Simulation summary

compound	symmetry	system	theory	mean Fermi velocity vF [×10⁵ m/s]
MgGa2	P6_3/mmc	after r2SCAN structural relaxation	DFT-r2SCAN	9.29